First-principles data

Compound; Space group; Case; Method; Remark; Result
OH-terminated α-quartz SiO2(0001) (geminal silanols, 9.7 OH/nm²); -; etch step (*O)2SiF(OH) + HF(g) + H2O(g) → (*O)2SiF2 + H2O(g) + H2O(g) (HF replacing OH, with H2O as the proton's relay), lateral cell size: 1.44 nm²; transition-state theory on HSE06-D3(BJ)//r2SCAN+rVV10 with a ωB97M-V cluster correction; "r2SCAN+rVV10 missed its lab check on barriers; the products lie above the transition state"; "log10 of the rate constant of crossing the barrier in s⁻¹ (from the adsorbed state, 25 °C) -3.5; log10 of the rate constant of crossing the barrier in s⁻¹ (from the adsorbed state, 250 °C) 3.3; log10 of the rate constant of crossing the barrier in s⁻¹ (from the adsorbed state, 600 °C) 7.0"
splitting of CH3* into CH2* and H* on the (321) face of molybdenum already carrying 7.2 CH3 per square nanometer; -; periodic surface cell of 1.11 square nanometres; r2SCAN+rVV10//rev-vdW-DF2; "not checked against measurements; the search may have missed a lower arrangement of the layer"; reaction energy (each species adsorbed separately) -0.55 eV
wurtzite AlN; P63mc; Ga on Al's site next to Zr on Al's site, charge 0, spin 1/2, about Cs symmetry, nucleus: N with 2 Al at 1.86 Å, 1 Ga at 1.92 Å and 1 Zr at 2.20 Å, 2.2 Å from the atom with the most spin; PBEsol on HSE06 geometries; -; "isotropic ¹⁴N hyperfine coupling a -2.15 MHz; axial ¹⁴N hyperfine coupling b (A∥ = a + 2b) 0.97 MHz; quadrupole coupling eQVzz/h of ¹⁴N 1.00 MHz; net spin on the atom (in its Voronoi cell) 0.046 electrons"
cubic C; Fd-3m, cubic; substitutional iodine; DD-RSH-CAM; -; "distance from the I atom to its nearest neighbour, C (charge +2) 1.89 Å; displacement of the I atom from the lattice site (charge +2) 0.14 Å; distance from the I atom to its nearest neighbour, C (charge +1) 1.91 Å; displacement of the I atom from the lattice site (charge +1) 0.27 Å"
Cu2O; Pn-3m; Mg on Cu's site next to Na on Cu's site, charge +1, atom: Cu with 2 O at 1.98 to 1.99 Å, 1 Cu at 2.37 Å and 1 Na at 2.57 Å, 2.6 Å from the defect; r2SCAN ΔSCF; such values missed their lab check, which had only other elements; "core-level Cu 2p binding-energy shift (relative to the perfect crystal) 0.27 eV; initial-state part of the Cu 2p shift (relative to the perfect crystal) -0.17 eV; final-state (screening) part of the Cu 2p shift (relative to the perfect crystal) 0.44 eV"
ligand-exchange equilibrium [Ge(OH)4] + C9H7NO ⇌ [Ge(C9H6NO)(OH)3] + H2O in water; -; ligand, in any protonation state: 8-hydroxyquinolinate; ωB97M-V/SMD//B3LYP-D4 with 12 explicit outer waters; not checked against measurements, and ωB97M-V/SMD's mean absolute error on binding constants is 2.5 log units; "log10 of the equilibrium constant at 25 °C 6.3; standard Gibbs energy of reaction at 25 °C -36.0 kJ/mol"
gas-phase oxidative addition Mo(EtCp)2 + H2 → MoH2(EtCp)2; -; -; PW6B95-D3(BJ)//ωB97X-D3(BJ); the same calculation in ωB97M-V missed its lab check on transition metals' reaction enthalpies; reaction enthalpy at 298 K -111.5 kJ/mol
adsorbate-free Rh(111); -; band of the symmetric Rh-F stretch of F bonded to three Rh (one mode per cell) at the reacting site before the step F* + H* → HF (earlier: HF dissociates at a bond to H), slab model with a cell area of 1.0 nm²; DFT-PBEsol; -; mean length of the stretching bonds 2.219 Å
RuSi; Pm-3m; under a constant hydrostatic pressure of 4 GPa, in tension along [100], other stresses relaxed, stress and strain counted from the hydrostatic state; DFT (r2SCAN); past the first instability in r2SCAN; "strain enthalpy (at 8.8% tensile strain) 114.4 meV/atom; strain enthalpy (at 10% tensile strain) 142.0 meV/atom; strain enthalpy (at 10.9% tensile strain) 161.9 meV/atom; strain enthalpy (at 12.5% tensile strain) 197.2 meV/atom; strain enthalpy (at 15% tensile strain) 249.2 meV/atom"
dissociation of SiHCl3* into SiCl3* and H* on the Si-terminated C54 TiSi2(111) surface precovered with 8.8 Br atoms/nm²; -; periodic surface cell of 1.36 square nanometres; rev-vdW-DF2; "this method missed its lab check on clean surfaces' barriers; the surface itself rearranges; the layer has a lower arrangement that the search missed; the search may have missed a lower arrangement of the layer; may include a further rebuilding of the surface; the layer is metastable"; activation barrier from the adsorbed reactant 1.59 eV
cassiterite (SnO2); -; substitutional carbon impurity at the oxygen site, charge +3, spin 1/2, about C1 symmetry, nucleus: Sn with 5 O at 2.00 to 2.04 Å, 2.81 Å from the atom with the most spin; hybrid DFT (HSE06); "this charge is never the stable one; a lower, rearranged state exists"; "net spin on the atom (in its Voronoi cell) 0.045 electrons; net s spin on the atom (in its PAW sphere) 0.008 electrons; net p spin on the atom (in its PAW sphere) 0.013 electrons; net d spin on the atom (in its PAW sphere) 0.012 electrons; net f spin on the atom (in its PAW sphere) 0.002 electrons"
MgZn3Se4; P-43m; Ta on Mg's site, an ordered alloy; r2SCAN with HSE06 band edges; "spin-orbit coupling matters here, and is left out; less sure for a partly filled d or f shell; the host's gap may be too narrow"; "transition level above valence band (+2/+1) 1.10 eV; transition level below conduction band (+2/+1) 1.54 eV"
H-covered Si(111) with one adatom bound to each topmost Si; -; "etch step (*Si)SiBr3 + HBr(g) → *SiH + SiBr4(g) (HBr breaking the last Si-Si back bond; once the site has reacted with 2 HBr), lateral cell size: 1.15 nm²"; HSE06-D3(BJ)//r2SCAN+rVV10 with a ωB97M-V cluster correction; not checked against measurements; adsorption energy before reaction (negative if bound) -0.23 eV
bare β-Si3N4 (0001) surface; -; "C atom (in C10H29N5Ta; bonded to 2 H and N, and to Si of the surface) of reacted Ta(NMe2)5 (split into C8H23N4Ta (on N and Si), H (on N) and C2H6N (on Si)), 0.67 nm⁻² coverage"; PBEsol ΔSCF on r2SCAN+rVV10 geometries; "its lab check passed, but had no case like this; the surface is metastable, as it has a lower form; other products may be lower"; core-level C 1s binding energy (from the vacuum level of the adsorbate-free surface, calibrated to one measured line) 290.34 eV
free-standing (101) slab of tetragonal (P42/nmc) Hf0.5Zr0.5O2 with 5 cation layers; -; Miller indices referred to a 3.6 × 3.6 × 5.2 Å cell, alternating Hf and Zr planes, 1 O each replaced by 2 F per surface per 45 Å² cell; PBEsol on r2SCAN+rVV10 geometries; "not checked against measurements; the bare film is only metastable"; energy change from the bare film (per O replaced by 2 F, taking up HF and giving off H2O, negative if favorable) -2.376 eV
amorphous multicomponent oxide with In, Ga and Zn cations in a mole ratio of 1:2:1; -; O atom (bonded to 2 Ga and 1 Zn at 1.84 to 1.97 Å), sample 6, generated by quenching, no defect introduced; LAK on r2SCAN geometries; "such values missed their lab check; a learned potential made the glass"; quadrupole coupling C_Q of ¹⁷O 4.79 MHz
O vacancy near the interface in HfO2/SiO2/Si(001); -; second SiO2/HfO2 interface (3), 0.8 Å into the amorphous SiO2, mixed site with 2 Hf and 1 Si bonds; hybrid DFT (HSE06); "one site in one model; shallow levels aren't counted; the defect moves or rebonds away from this site"; stable charge across the gap of Si 0.00 e
tetragonal PbZr0.5Ti0.5O3(001) thin film (space group P4mm) with silver (001) top and bottom electrodes shorted together; -; 16 cation planes thick, ending in (Zr,Ti)O2 below and PbO above, ordered alloy, fcc Ag strained to fit the film, single domain, polarized away from the top interface, at the interface that the polarization points toward; r2SCAN+rVV10; "not checked against measurements; an interface reacted"; "distance from the film's outermost cations to the electrode's first plane 2.41 Å; buckling of the electrode's first plane 0.00 Å; Bader charge of the nearer half of the electrode -1.52 e/nm²; mean Bader charge of the film's outermost O -1.26 e; greatest height of the film's O beyond its outermost cations -0.36 Å"
fluorinated monoclinic HfO2(-111), with 18.3 F per nm²; -; one impact of a neutral 50 eV Ne atom, incident along the normal, aimed at a point 0.1 Å from the highest Hf atom, on a line that passes 0.54 Å from F 1.8 Å above the top and 0.10 Å from Hf at the top, slab at 0 K, at the moment of the greatest force on the projectile; RPBE on r2SCAN geometries; "not checked against measurements; one trajectory, not a mean"; potential energy (relative to the slab at rest and the projectile far away) 19.89 eV
antipolar orthorhombic (Pbca) ZrO2 with Ga on 6.25% of the cation sites and compensating vacancies on 1.56% of the O sites; -; clamped to the polar phase's (111) plane at -2% biaxial strain, in its own lowest orientation, one quasi-random Zr30Ga2O63 cell; HSE06 on r2SCAN+rVV10 geometries; not checked against measurements; computed band gap (counting any defect levels) 4.97 eV
hydroxylated (0001) surface of wurtzite ZnO with 5.6 bridging OH groups per nm²; -; "surface O atom (bonded to 3 Zn, and to Zn of the adsorbate; level with the adsorbate-free surface's top heavy atom) beside the adsorbed product of the step O-H* + ZnMe2 → O-ZnMe* + CH4, 0.92 nm⁻² coverage"; PBEsol ΔSCF on r2SCAN+rVV10 geometries; "its lab check passed, but had no case like this; the slab has an unscreened polarization field; the slab's own field lowers the top's lines by roughly 0.2 eV against the substrate's; the product may have lower forms"; "core-level O 1s binding energy (from the vacuum level of the adsorbate-free surface, calibrated to one measured line) 532.99 eV; core-level O 1s binding-energy shift (relative to the substrate's own line) -0.54 eV"
single Rh atom adsorbed on the pristine β-Mo2N(001) surface; -; -; RPBE; the same calculation in r2SCAN+rVV10 missed its lab check on metal adatoms; adsorption energy from the free atom (negative if bound) -4.595 eV
cubic Ag; Fm-3m, cubic; free-standing (111) nanofilm (thickness 0.71 nm), 3-atomic-layer slab, ordered Cl adsorption on the top side at a coverage of 6.9 × 10¹⁴ atoms/cm², conduction along [1-21] at 300 K; PBEsol on rescaled r2SCAN geometries; "not checked against measurements; the adsorbed atoms are so close that they probably repel and overlap"; "ballistic conductance per width (Fermi level shifted by -0.2 eV) 7.88 G₀/nm; ballistic conductance per width (Fermi level shifted by -0.1 eV) 8.13 G₀/nm; ballistic conductance per width (Fermi level shifted by +0.1 eV) 6.59 G₀/nm; ballistic conductance per width (Fermi level shifted by +0.2 eV) 6.62 G₀/nm"
the reaction SiH3Cl* → SiH2Cl* + H* on Si-terminated TaSi2(10-12) precovered with 9.2 Cl per nm²; -; 1.53 nm² cell; harmonic transition-state theory on r2SCAN+rVV10//rev-vdW-DF2; "the same calculation in rev-vdW-DF2 missed its lab check on clean surfaces' barriers; the layer has a lower arrangement that the search missed; the barrier may be too high, as the path starts above the reactants' lowest state; the surface itself rearranges; counts from the reactant's rearranged layer; the top may be too high, as its layer is in a higher form than the reactant's; may include a further rebuilding of the surface; the layer is metastable"; log10 of the reaction probability per collision from the gas (300 °C, if the layer doesn't block it) -15.9